formula  symmetry  system  theory  remark  energy of formation [eV]
BAl<sub>3</sub>P<sub>2</sub>As<sub>2</sub>  No. 156  neutral Al<sub>As</sub> center (next to 1 Al and 3 B), 32-atom cell, from the pure elements  r2SCAN  -  2.06
Cd2PI  P3m1  neutral P interstitial, 36-atom cell, from the pure elements  revTPSS  doubtful: it includes the strain energy of another functional's geometry  1.30
SiGe  No. 8  neutral Si<sub>Ge</sub> center (site 4 of 6), 36-atom cell, Si-rich  revPBE  doubtful: it includes the strain energy of another functional's geometry  -0.03
CsCl-type TaW  -  neutral Ta<sub>W</sub> center, 32-atom cell, Ta-rich  SevenNet-l3i5 (machine-learned potential)  -  -0.11
Ag<sub>3</sub>AsS<sub>4</sub> (silver tetrathioarsenate)  No. 215  neutral As<sub>S</sub> center, 32-atom cell, from the pure elements  PBE  -  0.99
HfSiC<sub>2</sub>  No. 186  neutral Si<sub>C</sub> center (next to 3 Hf and 1 Si), 32-atom cell, from the pure elements  LAK  doubtful: it includes the strain energy of another functional's geometry  5.74
beta-gold monoselenide  -  neutral Se<sub>Au</sub> center (4-fold site), 36-atom cell, Se-rich  PBE+D3(BJ)  -  0.45
Hf<sub>2</sub>ZrTiO<sub>8</sub>  No. 6  neutral V<sub>Hf</sub> center (site 1 of 2), 24-atom cell, from the pure elements  PBE  -  15.88
BaScO<sub>2</sub>I  No. 63  neutral V<sub>Ba</sub> center, 30-atom cell, from the pure elements  PBEsol  -  8.44
LiMnAs  P4/nmm  neutral C interstitial, 24-atom cell, from the pure elements  SevenNet-0 (machine-learned potential)  -  0.98
MoN  P63/mmc  neutral N vacancy, 32-atom cell, N-rich  MACE-MPA-0 (machine-learned potential)  -  1.49
Sn<sub>3</sub>CuO<sub>4</sub>  No. 99  neutral V<sub>O</sub> center (next to 2 Cu), 32-atom cell, from the pure elements  LDA  doubtful: it includes the strain energy of another functional's geometry  3.18
TiNbN<sub>2</sub>  No. 141  neutral Nb<sub>Ti</sub> center, 32-atom cell, from the pure elements  r2SCAN  -  1.65
BaSrTi<sub>2</sub>O<sub>6</sub> (BST 50/50)  No. 160  neutral V<sub>Ti</sub> center (site 2 of 2), 30-atom cell, from the pure elements  PBE  doubtful  13.97
inverse spinel dimagnesium titanate  No. 74  neutral Mg<sub>Ti</sub> center, 28-atom cell, from the pure elements  SevenNet-l3i5 (machine-learned potential)  -  6.16
Hg<sub>4</sub>ZnTe<sub>5</sub>  No. 8  neutral V<sub>Te</sub> center (site 3 of 5), 30-atom cell, from the pure elements  PBEsol  -  1.52